First-principles data

Q: What does r²SCAN give for tetragonal ZrO(SO₄) in P4/nmm?
A: The magnetic moment is 0.00 μB/atom.

Task: estimate the r²SCAN result for hexagonal PdPt₂ in P6₃/mmc.
Answer: magnetic moment 0.00 μB/atom

Task: estimate the r²SCAN result for α-PbO2-type ZnF₂.
Answer: magnetic moment 0.00 μB/atom

Task: estimate the r²SCAN result for tetragonal W(PO₄)N in P4mm.
Answer: magnetic moment 0.00 μB/atom

Q: What does HSE give for orthorhombic ordered Mg₀.₇₅Zn₀.₂₅O in Cmmm?
A: The magnetic moment is 0.00 μB/atom.

Task: estimate the r²SCAN result for rock salt AgBr in Fm3̄m.
Answer: magnetic moment 0.00 μB/atom

Task: estimate the r²SCAN+D4 result for orthorhombic AgBiSeCl₂ in Cmcm.
Answer: magnetic moment 0.00 μB/atom

Task: estimate the r²SCAN+rVV10 result for rhombohedral NH₃F in R3̄m.
Answer: magnetic moment 0.00 μB/atom

Task: estimate the r²SCAN+rVV10 result for SnCl3 in P31c.
Answer: magnetic moment 0.00 μB/atom

Task: estimate the r²SCAN+rVV10 result for orthorhombic Cs₃PtGe₄ in Pmmn.
Answer: magnetic moment 0.00 μB/atom

Q: What does r²SCAN give for HfPS in P4/nmm?
A: The magnetic moment is 0.00 μB/atom.

Q: What does r²SCAN+rVV10 give for hexagonal Na₅AuBi₂ in P6̄m2?
A: The magnetic moment is 0.00 μB/atom.

Task: estimate the r²SCAN result for tetragonal Nb₄CrGe₃ in I4/mcm.
Answer: magnetic moment 0.00 μB/atom

Q: What does r²SCAN give for monoclinic RhAs₂ in P2₁/c?
A: The magnetic moment is 0.00 μB/atom.

Task: estimate the r²SCAN result for tetragonal CsRh₂PbBi in P4/nmm.
Answer: magnetic moment 0.00 μB/atom

Q: What does r²SCAN+rVV10 give for hexagonal KSnP in P6₃mc?
A: The magnetic moment is 0.00 μB/atom.